BEEF-vdW on rev-vdW-DF2 geometries gives an ordered monolayer of the phosphonic acid C12H11O3P (R-PO(OH)2 → RPO3H* + H*, R = biphenyl-4-yl, H* on a surface anion) on bare α-Al2O3(0001) (2.56 molecules per nm², 1 per cell) (remark: this kind of calculation missed its lab check; such changes were mostly too negative; protons moved, so the layer isn't quite the equation's product; includes a rearrangement of the surface) a change in work function on coating (the step in the vacuum level, with no band bending) of -0.55 eV. rev-vdW-DF2 gives an ordered monolayer of the amine C12H27N (R-NH2 → RNH2*, R = dodecyl) on TiO₂ (anatase, (101) surface, no adsorbates) (packing density 2.58 molecules/nm², 1 per supercell) (remark: this kind of calculation missed its lab check; such changes were mostly too negative) a change in work function on coating (the step in the vacuum level, with no band bending) of -1.83 eV. rev-vdW-DF2 predicts that an ordered monolayer of the thiol C11H24S (R-SH → RS* + ½ H2, R = undecyl) on adsorbate-free Co(0001) surface (packing density 5.44 molecules/nm², 2 per supercell) (remark: this kind of calculation missed its lab check; such changes were mostly too negative) has a change in work function on coating of -1.73 eV. optB88-vdW on rev-vdW-DF2 geometries gives an ordered monolayer of the carboxylic acid C12H22O2 (R-COOH → RCOO* + H*, R = undec-10-enyl, H* on a surface anion) on HfO₂(-111) (monoclinic, clean surface) (packing density 2.29 molecules/nm², 1 per supercell) (remark: this kind of calculation missed its lab check; such changes were mostly too negative) a change in work function on coating (the step in the vacuum level, with no band bending) of -1.35 eV. BEEF-vdW on rev-vdW-DF2 geometries predicts that an ordered monolayer of the phosphonic acid C12H27O3P (R-PO(OH)2 → RPO3H* + ½ H2, R = dodecyl) on uncoated TiN(100) substrate (packing density 4.48 molecules/nm², 2 per supercell) (remark: this kind of calculation missed its lab check; such changes were mostly too negative) has a change in work function on coating of 0.53 eV. BEEF-vdW on rev-vdW-DF2 geometries gives an ordered monolayer of the alkyne C20H38 (R-C≡CH → RCC* + ½ H2, R = octadecyl) on adsorbate-free Mo(110) surface (packing density 3.58 molecules/nm², 1 per supercell) (remark: this kind of calculation missed its lab check; such changes were mostly too negative) a change in work function on coating of -0.74 eV. r2SCAN+rVV10 on rev-vdW-DF2 geometries predicts that an ordered monolayer of the thiol C6H6S (R-SH → RS* + ½ H2, R = phenyl) on adsorbate-free W(110) surface (packing density 4.04 molecules/nm², 2 per supercell) (remark: this kind of calculation missed its lab check; such changes were mostly too negative) has a change in work function on coating of -2.05 eV. optB88-vdW on rev-vdW-DF2 geometries predicts that an ordered monolayer of the carboxylic acid C19H38O2 (R-COOH → RCOO* + H*, R = octadecyl, H* on a surface anion) on uncoated Cu₂O(111) substrate (packing density 3.23 molecules/nm², 1 per supercell) (remark: this kind of calculation missed its lab check; such changes were mostly too negative; a non-stoichiometric surface may be more stable; protons moved, so the layer isn't quite the equation's product; includes a rearrangement of the surface) has a change in work function on coating (the step in the vacuum level, with no band bending) of -1.38 eV. rev-vdW-DF2 gives an ordered monolayer of the carboxylic acid C5H10O2 (R-COOH → RCOO* + ½ H2, R = butyl) on adsorbate-free Ag(111) surface (packing density 5.56 molecules/nm², 2 per supercell) (remark: this kind of calculation missed its lab check; such changes were mostly too negative) a change in work function on coating of -0.34 eV. r2SCAN+rVV10 on rev-vdW-DF2 geometries predicts that an ordered monolayer of the thiol C6H6S (R-SH → RS* + ½ H2, R = phenyl) on adsorbate-free Ta(110) surface (packing density 3.72 molecules/nm², 2 per supercell) (remark: this kind of calculation missed its lab check; such changes were mostly too negative; a packing with broken molecules is lower, so the layer may not last) has a change in work function on coating of -2.05 eV. rev-vdW-DF2 gives an ordered monolayer of the thiol C12H23F3S (R-SH → RS* + ½ H2, R = 12,12,12-trifluorododecyl) on bare Cu(100) (4.51 molecules per nm², 2 per cell) (remark: this kind of calculation missed its lab check; without the metal adatoms that real thiolates bind; such changes were mostly too negative) a change in work function on coating of 0.24 eV. BEEF-vdW on rev-vdW-DF2 geometries gives an ordered monolayer of the silanetriol C8H20O3Si (O-H* + R-Si(OH)3 → O-Si(OH)2R* + H2O, R = octyl) on OH-terminated α-cristobalite SiO₂(101) (single silanols, 4.9 nm⁻²) (packing density 2.45 molecules/nm², 1 per supercell) (remark: this kind of calculation missed its lab check; such changes were mostly too negative; the silanes aren't cross-linked) a change in work function on coating (the step in the vacuum level, with no band bending) of -0.04 eV. rev-vdW-DF2 gives an ordered monolayer of the silanetriol C8H20O3Si (O-H* + R-Si(OH)3 → O-Si(OH)2R* + H2O, R = octyl) on 4H-SiC(0001), with one OH on each top Si atom (4.88 molecules per nm², 2 per cell) (remark: this kind of calculation missed its lab check; on the hexagonally stacked one of this polytype's two terraces; such changes were mostly too negative; the silanes aren't cross-linked) a change in work function on coating (the step in the vacuum level, with no band bending) of 0.31 eV. optB88-vdW on rev-vdW-DF2 geometries predicts that an ordered monolayer of the phosphonic acid C10H6F17O3P (R-PO(OH)2 → RPO3H* + H*, R = 1H,1H,2H,2H-perfluorodecyl, H* on a surface anion) on ZrO₂(-111) (monoclinic, clean surface) (packing density 3.38 molecules/nm², 3 per supercell) (remark: this kind of calculation missed its lab check; such changes were mostly too negative; protons moved, so the layer isn't quite the equation's product) has a change in work function on coating (the step in the vacuum level, with no band bending) of 0.47 eV. r2SCAN+rVV10 on rev-vdW-DF2 geometries predicts that an ordered monolayer of the sulfonic acid C4H10O3S (R-SO3H → RSO3* + ½ H2, R = butyl) on adsorbate-free Ru(0001) surface (packing density 4.54 molecules/nm², 2 per supercell) (remark: this kind of calculation missed its lab check; such changes were mostly too negative) has a change in work function on coating of -3.05 eV. BEEF-vdW on rev-vdW-DF2 geometries gives an ordered monolayer of the phosphonic acid C11H25O4P (R-PO(OH)2 → RPO3H* + H*, R = 11-hydroxyundecyl, H* on a surface anion) on WO₃(001) (monoclinic, clean surface) (packing density 1.84 molecules/nm², 1 per supercell) (remark: this kind of calculation missed its lab check; such changes were mostly too negative; protons moved, so the layer isn't quite the equation's product) a change in work function on coating (the step in the vacuum level, with no band bending) of -0.71 eV.